Simulation summary

gallium–arsenic neutral-atom pair in isolation, lowest electronic state found, spin-unrestricted
functional: scalar-relativistic MP2
remark: unlike r2SCAN's
net number of unpaired electrons at 2 Å: 0.00

an isolated pair of neutral Be and W atoms, lowest electronic state found, spin-unrestricted
functional: scalar-relativistic r2SCAN
net number of unpaired electrons at 0.15 Å: 2
net number of unpaired electrons at 0.2 Å: 2
net number of unpaired electrons at 0.4 Å: 2
net number of unpaired electrons at 0.45 Å: 2
net number of unpaired electrons at 0.5 Å: 2
net number of unpaired electrons at 0.6 Å: 2

iodine–barium neutral-atom pair in isolation, lowest electronic state found, spin-unrestricted
functional: scalar-relativistic r2SCAN
remark: spin-contaminated, so the true ground state's may differ
net number of unpaired electrons at 0.9 Å: 3

xenon–mercury neutral-atom pair in isolation, lowest electronic state found, spin-unrestricted
functional: scalar-relativistic Hartree-Fock
remark: unlike r2SCAN's
net number of unpaired electrons at 0.7 Å: 4
net number of unpaired electrons at 0.9 Å: 2

an isolated pair of neutral Na and Tc atoms, lowest electronic state found, spin-unrestricted
functional: scalar-relativistic Hartree-Fock
remark: unlike r2SCAN's
net number of unpaired electrons at 0.25 Å: 2
net number of unpaired electrons at 0.3 Å: 2
net number of unpaired electrons at 0.35 Å: 2
net number of unpaired electrons at 0.4 Å: 2
net number of unpaired electrons at 1.6 Å: 4

an isolated pair of neutral Zn and Y atoms, lowest electronic state found, spin-unrestricted
functional: scalar-relativistic r2SCAN
net number of unpaired electrons at 0.25 Å: 3
net number of unpaired electrons at 0.3 Å: 1
net number of unpaired electrons at 0.35 Å: 1
net number of unpaired electrons at 0.4 Å: 1
net number of unpaired electrons at 0.45 Å: 1
net number of unpaired electrons at 0.5 Å: 1

neutral Sr atom interacting with a second neutral Sr atom in vacuum, lowest electronic state found, spin-unrestricted
functional: scalar-relativistic r2SCAN
net number of unpaired electrons at 3.75 Å: 0.00
net number of unpaired electrons at 4 Å: 0.00

indium–tantalum neutral-atom pair in isolation, lowest electronic state found, spin-unrestricted
functional: scalar-relativistic r2SCAN
net number of unpaired electrons at 0.45 Å: 2
net number of unpaired electrons at 0.5 Å: 2
net number of unpaired electrons at 0.6 Å: 2
net number of unpaired electrons at 0.7 Å: 2
net number of unpaired electrons at 0.8 Å: 2
net number of unpaired electrons at 0.9 Å: 2

nitrogen–indium neutral-atom pair in isolation, lowest electronic state found, spin-unrestricted
functional: scalar-relativistic MP2
remark: unlike r2SCAN's
net number of unpaired electrons at 1.6 Å: 0.00

an isolated pair of neutral Ar and Ba atoms, lowest electronic state found, spin-unrestricted
functional: scalar-relativistic ωB97M-V
remark: unlike r2SCAN's
net number of unpaired electrons at 1 Å: 0.00
net number of unpaired electrons at 1.2 Å: 2
net number of unpaired electrons at 1.3 Å: 2
net number of unpaired electrons at 1.5 Å: 0.00

neon–lutetium neutral-atom pair in isolation, lowest electronic state found, spin-unrestricted
functional: scalar-relativistic LDA
remark: unlike r2SCAN's
net number of unpaired electrons at 0.7 Å: 3
net number of unpaired electrons at 0.8 Å: 3

phosphorus–iron neutral-atom pair in isolation, lowest electronic state found, spin-unrestricted
functional: scalar-relativistic CCSD(T)
remark: unlike r2SCAN's
net number of unpaired electrons at 0.5 Å: 1
net number of unpaired electrons at 1.2 Å: 1
net number of unpaired electrons at 1.8 Å: 3

an isolated pair of neutral Si and Ga atoms, lowest electronic state found, spin-unrestricted
functional: scalar-relativistic Hartree-Fock
remark: unlike r2SCAN's
net number of unpaired electrons at 1.8 Å: 3

neon–arsenic neutral-atom pair in isolation, lowest electronic state found, spin-unrestricted
functional: scalar-relativistic r2SCAN
net number of unpaired electrons at 1.6 Å: 1
net number of unpaired electrons at 1.8 Å: 1
net number of unpaired electrons at 2 Å: 3
net number of unpaired electrons at 2.2 Å: 3
net number of unpaired electrons at 2.4 Å: 3
net number of unpaired electrons at 2.6 Å: 3

yttrium–bismuth neutral-atom pair in isolation, lowest electronic state found, spin-unrestricted
functional: scalar-relativistic r2SCAN
remark: spin-contaminated, so the true ground state's may differ
net number of unpaired electrons at 1.8 Å: 0.00
net number of unpaired electrons at 2 Å: 0.00

aluminum–platinum neutral-atom pair in isolation, lowest electronic state found, spin-unrestricted
functional: scalar-relativistic Hartree-Fock
remark: unlike r2SCAN's
net number of unpaired electrons at 0.25 Å: 3

ruthenium–iridium neutral-atom pair in isolation, lowest electronic state found, spin-unrestricted
functional: scalar-relativistic r2SCAN
net number of unpaired electrons at 0.4 Å: 3
net number of unpaired electrons at 0.45 Å: 3
net number of unpaired electrons at 0.5 Å: 3
net number of unpaired electrons at 0.6 Å: 5
net number of unpaired electrons at 0.7 Å: 5
net number of unpaired electrons at 0.8 Å: 5

an isolated pair of neutral He and Mn atoms, lowest electronic state found, spin-unrestricted
functional: scalar-relativistic r2SCAN
net number of unpaired electrons at 2.2 Å: 5
net number of unpaired electrons at 2.4 Å: 5
net number of unpaired electrons at 2.6 Å: 5
net number of unpaired electrons at 2.8 Å: 5
net number of unpaired electrons at 3 Å: 5
net number of unpaired electrons at 3.25 Å: 5

boron–vanadium neutral-atom pair in isolation, lowest electronic state found, spin-unrestricted
functional: scalar-relativistic MP2
remark: unlike r2SCAN's
net number of unpaired electrons at 0.125 Å: 2
net number of unpaired electrons at 0.15 Å: 2
net number of unpaired electrons at 0.2 Å: 2
net number of unpaired electrons at 0.25 Å: 2
net number of unpaired electrons at 0.3 Å: 2
net number of unpaired electrons at 0.35 Å: 2

an isolated pair of neutral Pt and Pb atoms, lowest electronic state found, spin-unrestricted
functional: scalar-relativistic MP2
remark: unlike r2SCAN's
net number of unpaired electrons at 1.5 Å: 0.00

neutral Cr atom interacting with a second neutral Cr atom in vacuum, lowest electronic state found, spin-unrestricted
functional: scalar-relativistic r2SCAN
remark: spin-contaminated, so the true ground state's may differ
net number of unpaired electrons at 1.4 Å: 0.00
net number of unpaired electrons at 1.5 Å: 0.00
net number of unpaired electrons at 1.6 Å: 0.00
net number of unpaired electrons at 1.8 Å: 0.00

an isolated pair of neutral Al and Re atoms, lowest electronic state found, spin-unrestricted
functional: scalar-relativistic LDA
remark: unlike r2SCAN's
net number of unpaired electrons at 1.5 Å: 2

strontium–rhenium neutral-atom pair in isolation, lowest electronic state found, spin-unrestricted
functional: scalar-relativistic r2SCAN
remark: spin-contaminated, so the true ground state's may differ
net number of unpaired electrons at 2.4 Å: 3
net number of unpaired electrons at 2.6 Å: 3

lead–bismuth neutral-atom pair in isolation, lowest electronic state found, spin-unrestricted
functional: scalar-relativistic CCSD(T)
remark: unlike r2SCAN's
net number of unpaired electrons at 0.9 Å: 3

gallium–indium neutral-atom pair in isolation, lowest electronic state found, spin-unrestricted
functional: scalar-relativistic r2SCAN
net number of unpaired electrons at 2.4 Å: 2

an isolated pair of neutral H and C atoms, lowest electronic state found, spin-unrestricted
functional: scalar-relativistic LDA
remark: unlike r2SCAN's
net number of unpaired electrons at 0.6 Å: 1
net number of unpaired electrons at 0.7 Å: 1
net number of unpaired electrons at 0.8 Å: 1

an isolated pair of neutral Pd and Bi atoms, lowest electronic state found, spin-unrestricted
functional: scalar-relativistic Hartree-Fock
remark: unlike r2SCAN's
net number of unpaired electrons at 0.6 Å: 3
net number of unpaired electrons at 1.8 Å: 3
net number of unpaired electrons at 2 Å: 3
net number of unpaired electrons at 2.2 Å: 3

chlorine–tantalum neutral-atom pair in isolation, lowest electronic state found, spin-unrestricted
functional: scalar-relativistic r2SCAN
remark: spin-contaminated, so the true ground state's may differ
net number of unpaired electrons at 1.2 Å: 0.00
net number of unpaired electrons at 1.3 Å: 0.00
net number of unpaired electrons at 1.4 Å: 0.00
net number of unpaired electrons at 1.5 Å: 0.00
net number of unpaired electrons at 1.6 Å: 0.00
net number of unpaired electrons at 1.8 Å: 0.00

germanium–cadmium neutral-atom pair in isolation, lowest electronic state found, spin-unrestricted
functional: scalar-relativistic r2SCAN
net number of unpaired electrons at 1.4 Å: 2
net number of unpaired electrons at 1.5 Å: 2
net number of unpaired electrons at 1.6 Å: 2
net number of unpaired electrons at 1.8 Å: 2
net number of unpaired electrons at 2 Å: 2
net number of unpaired electrons at 2.2 Å: 2

an isolated pair of neutral I and Cs atoms, lowest electronic state found, spin-unrestricted
functional: scalar-relativistic Hartree-Fock
remark: unlike r2SCAN's
net number of unpaired electrons at 0.6 Å: 4
net number of unpaired electrons at 0.8 Å: 6

titanium–krypton neutral-atom pair in isolation, lowest electronic state found, spin-unrestricted
functional: scalar-relativistic MP2
remark: unlike r2SCAN's
net number of unpaired electrons at 1 Å: 0.00
net number of unpaired electrons at 1.2 Å: 2
net number of unpaired electrons at 1.3 Å: 2
net number of unpaired electrons at 1.4 Å: 2
net number of unpaired electrons at 2 Å: 2
net number of unpaired electrons at 2.2 Å: 2

scandium–lead neutral-atom pair in isolation, lowest electronic state found, spin-unrestricted
functional: scalar-relativistic Hartree-Fock
remark: unlike r2SCAN's
net number of unpaired electrons at 1.5 Å: 3
net number of unpaired electrons at 2 Å: 3
net number of unpaired electrons at 2.2 Å: 3
net number of unpaired electrons at 2.4 Å: 3
net number of unpaired electrons at 2.6 Å: 3